First-principles data

At the HSE level, RbBe2F5 (C2) shows a theoretical band gap of 9.60 eV.
At the r²SCAN level, cubic osmium beryllium silicide OsBe₄Si (F-43m, cubic) shows a volume of 9.0 Å³/atom.
According to r²SCAN, hexagonal intermetallic ZrPt₃ (P6₃/mmc, hexagonal) has a colour CIELAB (L*) of 80, a colour CIELAB (a*) of 0.00, a colour CIELAB (b*) of 2 and a colour CIELAB (C*) of 2.
According to r²SCAN, tetragonal calcium palladium gallium germanide Ca₂Pd₄Ga₃Ge (P-4m2, tetragonal) has a resistivity times mean free path along worst axis of 24.5 ×10⁻¹⁶ Ω m².
At the r²SCAN level, monoclinic Cl3 O1 Pu2 (C2/m, monoclinic) shows a volume of 24.5 Å³/atom.
According to r²SCAN, monoclinic scandium nickel germanide Sc₂NiGe₃ (Cm, monoclinic) has a permittivity at 633 nm (ε1) of 1.6 and a permittivity at 633 nm (ε2) of 23.
At the r²SCAN level, tetragonal intermetallic LaInSn₂ (P4/mmm, tetragonal) shows a quadrupole coupling size (In) of 165 MHz, a highest NQR line (In) of 27.5 MHz, a field gradient Vzz (Sn) of 17.7 ×10²¹ V/m² and a field gradient's asymmetry (Sn) of 0.46.
According to r²SCAN, Fe6Ni5Cu (Cmmm) has a site moments (Cu) of 0.13 μB.